Simulation summary

DFT (r2SCAN) predicts that La2CoAl4Ge2 (space group I4/mmm) has a magnetisation of 0.057 T and a spin polarisation at Fermi level of 12 %.
DFT (r2SCAN) gives Hf4PdPt3 (space group Pm) a nearest neighbours (Hf–Pt) of 2.73 Å and a nearest neighbours (Hf–Pd) of 2.76 Å.
DFT (r2SCAN) predicts that ScNi6Sn6 (space group P6/mmm) has a states at the Fermi level of 0.41 per eV per atom.
r²SCAN+rVV10 predicts that NaC10NF14 (space group P-1) has an elastic constant (C44) of 4.0 GPa, an elastic constant (C55) of 7.2 GPa, an elastic constant (C66) of 5.9 GPa, an elastic constant (C14) of 0.3 GPa, an elastic constant (C15) of 1.3 GPa and an elastic constant (C16) of 5.3 GPa.
DFT (r2SCAN) gives SrRuIrP2 (space group I-4m2) a colour CIELAB (L*) of 71, a colour CIELAB (a*) of 1, a colour CIELAB (b*) of 7 and a colour CIELAB (C*) of 7.
DFT (r2SCAN) gives Ca2In3Sn (space group Pmm2) a field gradient Vzz (Sn) of 5.15 ×10²¹ V/m² and a field gradient's asymmetry (Sn) of 0.13.
DFT (r2SCAN) gives SrPd3AgAu (space group P-6m2) a width of hyperbolic range of 0.00 eV and a mean interband ε2 from 800 to 2500 nm of 26.
DFT (r2SCAN) gives Ba5RhAu2O (space group Cmc21) a mean Bader basin volume (Ba) of 31.8 Å³, a mean Bader basin volume (Rh) of 38.5 Å³, a mean Bader basin volume (Au) of 45.5 Å³ and a mean Bader basin volume (O) of 18.5 Å³.
r²SCAN+rVV10 predicts that K2ZrI2Br4 (space group C2/m) has a distance to the next valence band of 0.00 eV.
r²SCAN + SOC gives CsNa2TlF6 (space group R3) a valence spin splitting of 29 meV, a valence spin splitting coefficient α of 0.13 eV Å and a conduction spin splitting of 0.00 meV.
DFT (r2SCAN) gives GdMnFeSi2 (space group I-4m2) a volume of 16.2 Å³/atom.
r²SCAN+rVV10 gives K4Ac3NpTe8 (space group R-3m) a site moments (Np) of 3.87 μB.
r²SCAN + SOC predicts that AgCuZrS3 (space group Cmcm) has a r2SCAN gap with the coupling of 0.78 eV.
hybrid DFT (HSE06) gives CsNaAgF6 (space group C2) a calculated least direct gap of 2.24 eV.
r²SCAN+rVV10 predicts that Mg2Al2S5 (space group P-3m1) has a mean Bader charge (Mg) of 1.71 e, a mean Bader charge (Al) of 2.33 e and a mean Bader charge (S) of -1.62 e.
r²SCAN+rVV10 gives Cs4P3 (space group Cmcm) a mean Bader basin volume (Cs) of 37.8 Å³ and a mean Bader basin volume (P) of 34.8 Å³.
DFT (r2SCAN) gives Ag4In3Sn (space group Pmm2) an interband ε2 (3 eV) of 7.2 and an interband ε2 (5 eV) of 2.6.
r²SCAN+rVV10 shifted to the HSE06 gap gives CsBr4Cl (space group I41/amd) a refractive index at 589 nm (across c) of 4.60 and a refractive index at 589 nm (along c) of 1.64.
DFT (r2SCAN) predicts that Na2Nb3Cl9 (space group C2/m) has a mean electron effective mass of 9.20 m_e.
r²SCAN shifted to the HSE06 gap predicts that Ca6VN5 (space group P63/mcm) has a refractive index at 589 nm (across c) of 2.45 and a refractive index at 589 nm (along c) of 5.14.
DFT (r2SCAN) gives LaAg4In2 (space group I4/mmm) a shear modulus of 29.7 GPa, a Young's modulus of 79.4 GPa, a Poisson ratio of 0.33, a density of 8.88 g/cm³, a hydrostatic bulk modulus of 80.2 GPa and a universal anisotropy index of 0.53.
r²SCAN+U gives MgTi3V5O16 (space group P1) a magnetisation of 0.21 T.
DFT (r2SCAN) gives Sr3RhIn3Sn2 (space group P-62m) a resistivity times mean free path along worst axis of 26.7 ×10⁻¹⁶ Ω m².
DFT (r2SCAN) gives WPd4 (space group R-3m) a states at the Fermi level of 1.08 per eV per atom.